Simulation summary

Within PET-MAD-S 1.6 (machine-learned potential), rhombohedral ordered Ge0.5Si3.5C (space group R3m) is found to have a C44 of 64.89 GPa, a Poisson's ratio νH in the Hill approximation of 0.240, an empirically estimated Vickers hardness of 10.32 GPa, an isotropic aggregate VP of 8.180 km s⁻¹, a vt (polycrystal) of 4.782 km s⁻¹ and an elastic Debye temperature θD of 622.8 K. TaNbWCu (space group P4mm) was studied in SevenNet-0 (machine-learned potential), where its C44 equals 27.68 GPa, its Poisson's ratio νH in the Hill approximation equals 0.435, its isotropic aggregate VP equals 4.063 km s⁻¹, its vt (polycrystal) equals 1.377 km s⁻¹ and its elastic Debye temperature θD equals 184.1 K. MgBi2Te4 (space group R-3m) was studied in GFN1-xTB (tight binding), where its C44 equals 13.97 GPa and its Poisson's ratio νH in the Hill approximation equals 0.376. B2 PdAl (space group Pm-3m) was studied in DFT-PBEsol, where its C44 equals 89.87 GPa, its Poisson's ratio νH in the Hill approximation equals 0.354, its isotropic aggregate VP equals 5.590 km s⁻¹, its vt (polycrystal) equals 2.658 km s⁻¹ and its elastic Debye temperature θD equals 368.5 K. cubic HgLaScCd intermetallic (space group F-43m) was studied in DFT-HSE06, where its C44 equals 32.39 GPa, its Poisson's ratio νH in the Hill approximation equals 0.317, its isotropic aggregate VP equals 3.495 km s⁻¹, its vt (polycrystal) equals 1.811 km s⁻¹ and its elastic Debye temperature θD equals 202.9 K. Within PET-MAD-S 1.6 (machine-learned potential), trigonal calcium tin telluride CaSn2Te3 (space group P-3m1) is found to have a C44 of 36.51 GPa, a Poisson's ratio νH in the Hill approximation of 0.252, an isotropic aggregate VP of 3.533 km s⁻¹, a vt (polycrystal) of 2.034 km s⁻¹ and an elastic Debye temperature θD of 210.3 K. Within MACE-MPA-0 (machine-learned potential), tetragonal zirconium ruthenium rhodium boride ZrRuRh2B (space group P4/mmm) is found to have a C44 of 93.46 GPa, a Poisson's ratio νH in the Hill approximation of 0.306, an isotropic aggregate VP of 6.162 km s⁻¹, a vt (polycrystal) of 3.255 km s⁻¹ and an elastic Debye temperature θD of 448.8 K. Within DFT-HSE06, HfNiZn2 (space group F-43m) is found to have a C44 of 70.55 GPa, a Poisson's ratio νH in the Hill approximation of 0.349, an isotropic aggregate VP of 4.288 km s⁻¹, a vt (polycrystal) of 2.066 km s⁻¹ and an elastic Debye temperature θD of 282.1 K. rhombohedral Zn7S5Te2 (space group R3m) was studied in PET-MAD-S 1.6 (machine-learned potential), where its C44 equals 27.18 GPa, its Poisson's ratio νH in the Hill approximation equals 0.292, its isotropic aggregate VP equals 4.753 km s⁻¹, its vt (polycrystal) equals 2.578 km s⁻¹ and its elastic Debye temperature θD equals 305.6 K. Within PET-MAD-S 1.6 (machine-learned potential), tetragonal cesium aluminum fluoride Cs2AlF5 (space group P4/mmm) is found to have a C44 of 19.41 GPa, a Poisson's ratio νH in the Hill approximation of 0.268, an isotropic aggregate VP of 3.754 km s⁻¹, a vt (polycrystal) of 2.113 km s⁻¹ and an elastic Debye temperature θD of 255.1 K. tetragonal Au5In intermetallic (space group P4/mmm) was studied in PET-OMAD-S (machine-learned potential), where its C44 equals 20.43 GPa and its Poisson's ratio νH in the Hill approximation equals 0.447. Within PET-MAD-S 1.6 (machine-learned potential), Ca2YZn3 (space group P4/mmm) is found to have a C44 of 33.22 GPa, a Poisson's ratio νH in the Hill approximation of 0.230, an isotropic aggregate VP of 4.386 km s⁻¹, a vt (polycrystal) of 2.599 km s⁻¹ and an elastic Debye temperature θD of 298.1 K.